| crystal | symmetry | system | theory | result |
|---|---|---|---|---|
| C16H11ClO | P1, no. 1 | (001) in-plane biaxial strain of +0.5% | HSE06+D3(BJ) | theoretical band gap 3.06 eV |
| HfSn4S8Se2 | C2/m, no. 12 | (001) in-plane biaxial strain of -3% | r²SCAN+D3(BJ) | strain energy per atom 12.88 meV per atom; average in-plane stress (tensile positive) -3.001 GPa |